Simulation summary

χ-WCo₃, isolated V impurity | r2SCAN (remark: it replaces W; with a chemical potential of 0.0 eV for the replaced atom) | heat of solution from its element: -0.38 eV
C16 CuAl₂, isolated Mg impurity | r2SCAN (remark: it replaces Al; with a chemical potential of 0.0 eV for the replaced atom) | heat of solution from its element: 0.16 eV
theta-TaN (P-6m2), dilute V solute on Ta's site | r2SCAN (remark: with a chemical potential of -1.59 eV for the replaced atom) | heat of solution from its element: -1.36 eV
CaCo2Ge2 (I4/mmm), dilute As solute | r2SCAN (remark: it replaces Ge; with a chemical potential of -0.48 eV for the replaced atom) | heat of solution from its element: -1.02 eV
Ag1 Cu4 Zr1 (No. 216), isolated Sb impurity | r2SCAN (remark: it replaces Ag; with a chemical potential of -0.14 eV for the replaced atom) | heat of solution from its element: -0.16 eV
Bi2 Ca1 Mn1 (No. 129), isolated Cu impurity | r2SCAN+rVV10 (remark: it replaces Mn; with a chemical potential of -0.15 eV for the replaced atom) | heat of solution from its element: 0.41 eV
Mg2 Pt1 (No. 140), isolated Mo impurity | r2SCAN (remark: it replaces Mg; with a chemical potential of -0.34 eV for the replaced atom) | heat of solution from its element: 2.22 eV
tetragonal Mo₂N, isolated Fe impurity | r2SCAN (remark: it replaces Mo; with a chemical potential of 0.0 eV for the replaced atom) | heat of solution from its element: 0.53 eV
Pd16 S7 (No. 217), isolated Mn impurity | r2SCAN (remark: it replaces Pd; with a chemical potential of -0.08 eV for the replaced atom) | heat of solution from its element: -1.44 eV
hcp Hf (P63/mmc), dilute Co solute | r2SCAN (remark: it replaces Hf) | heat of solution from its element: 1.20 eV | heat of solution at saturation: 2.02 eV | change of volume: -11.3 Å³ per solute atom | solute moment: 1.9 μB
Y2C3 (I-43d), dilute Se solute | r2SCAN (remark: it replaces C; with a chemical potential of -0.32 eV for the replaced atom) | heat of solution from its element: 0.12 eV
Si2 Zr1 (No. 63), isolated Ba impurity | r2SCAN (remark: it replaces Zr; with a chemical potential of -1.97 eV for the replaced atom) | heat of solution from its element: 2.86 eV
NbPd2 (Immm), dilute Mn solute | r2SCAN (remark: it replaces Nb; with a chemical potential of -0.39 eV for the replaced atom) | heat of solution from its element: 0.10 eV
face-centered cubic Pd, isolated Si impurity | r2SCAN (remark: it replaces Pd) | heat of solution from its element: -1.72 eV | heat of solution at saturation: 0.77 eV | change of volume: -3.9 Å³ per solute atom
Ti1 W7 (No. 123), isolated Ta impurity | r2SCAN (remark: it replaces Ti; with a chemical potential of -0.36 eV for the replaced atom) | heat of solution from its element: -0.35 eV
B1 N2 Ti4 (No. 63), isolated Ag impurity | r2SCAN (remark: it replaces B; with a chemical potential of -1.49 eV for the replaced atom) | heat of solution from its element: 1.94 eV